formula, space group, case, functional, remark, result
SrHN, I4mm, "(110) surface plane, thickness t = 7.9 Å", HLE17, -, electron affinity (EA) 1.42 eV
NbMoS2Se2, Imm2, "I substituting for S (next to 3 Nb), 25% I", optB88-vdW, -, average DOS within approximately ±0.4 eV of the Fermi level 0.298 states/eV per atom
Ti2Si2MoC5, P3m1, "Mg incorporated on the Ti sublattice (Mg_Ti) (site 1 of 2), 1 out of 8", r²SCAN, -, a-axis length 3.191 angstrom; c 13.67 angstrom; average bond length at the dopant site (4 nearest neighbors) 2.175 angstrom; change in cell volume per atom 0.718 %
AgCu7, Fmmm, "Au incorporated on the Cu sublattice (Au_Cu) (site 2 of 3), 1 out of 28", MACE-MPA-0 (machine-learned potential), -, energy of substitution -0.14 eV
monoclinic TbHO2, -, "(010) surface plane, thickness t = 7.3 Å", GGA-PBEsol, -, largest atomic spin magnetic moment 5.836 μB
V2NiCu, P4/mmm, "(110) surface plane, thickness t = 3.5 Å", r²SCAN+rVV10, -, average DOS within approximately ±0.2 eV of the Fermi level 1.577 states/eV per atom
Ca2Rh3Pt, R-3m, "Sr substituting for Ca, 1 in 8", r²SCAN, -, energy of substitution 0.51 eV
ZrV3C4, R-3m, "(11-20) surface, 7.5 Å film", HSE12s, -, calculated band gap Eg 0.00 eV
PuRuB4, Cmmm, -, PET-OMat-S (machine-learned potential), not the ground state, E_f -0.55 eV/atom
TiSn3S4Se4, Pm, "Al incorporated on the Sn sublattice (Al_Sn) (site 3 of 3), 1 out of 6", r²SCAN+D3(BJ)+SOC, doubtful: it includes the strain energy of another functional's geometry, energy of substitution -0.72 eV
Ca2Rh4Sn3Sb, P-4m2, "neutral Sn vacancy (4-fold site), 30-atom cell", AM05, -, average DOS within approximately ±0.4 eV of the Fermi level 0.543 states/eV per atom
La2Pt3Sn, P63/mmc, "neutral missing Pt atom (v_Pt) (next to 3 Pt), 36-site supercell, all Δμ = 0 relative to the elemental phases", HSE06, doubtful: it includes the strain energy of another functional's geometry, ΔEf 1.40 eV
RbKS, Pnma, "(100) surface, 12.2 Å film", N12-SX, -, electron affinity (EA) 0.79 eV
Ti3Rh, Cmcm, "Zr substituting for Ti (site 1 of 2), 1 in 24", HSE06, doubtful: it includes the strain energy of another functional's geometry, energy of substitution 0.75 eV
Na2BeGeSe4, I-4, "neutral Se-on-Na antisite (site 2 of 2), 32-atom cell", GGA-PBEsol, "doubtful: the moment doesn't fit the electron count, so bands are partly filled on this k-mesh", calculated occupied-unoccupied gap 0.000 eV
Ta4W3Mo4, C2/m, "neutral W vacancy (next to 4 Mo, 2 Ta and 2 W), 44-atom cell", r²SCAN, -, average DOS within approximately ±0.4 eV of the Fermi level 0.611 states/eV per atom